{"formula": "W₂IrRh", "sg": "I4/mmm", "case": "neutral tungsten-on-rhodium antisite defect (WRh), 32-atom simulation cell", "xc": "r²SCAN", "density of states within about 0.4 eV of the Fermi energy [states/eV per atom]": 0.525}
{"formula": "Sc₃Pd₄Ag", "sg": "R3̄m", "case": "substitutional copper on the palladium site (CuPd) (next to 3 Ag, 6 Pd and 5 Sc), 1 of 16 replaced", "xc": "r²SCAN+rVV10", "density of states within about 0.4 eV of the Fermi energy [states/eV per atom]": 0.556}
{"formula": "YB", "sg": "R-3m", "xc": "SCAN+rVV10", "density of states within about 0.4 eV of the Fermi energy [states/eV per atom]": 0.704}
{"formula": "Ti₅Ru₄Cu", "sg": "P4/m", "case": "neutral missing ruthenium atom (VRu), 30-atom simulation cell", "xc": "PBEsol", "density of states within about 0.4 eV of the Fermi energy [states/eV per atom]": 0.679}